| Formula | Case | Method | Bond angle θ(Ge-F-Ga) [deg] |
|---|---|---|---|
| Ge (germanium) | F–Ga complex (F_i–Ga_Ge), at the measured lattice, charge 0, C1 but nearly Cs symmetry, atom: the defect's F, with 1 Ge and 1 Ga as neighbours | DFT-r2SCAN | 143 |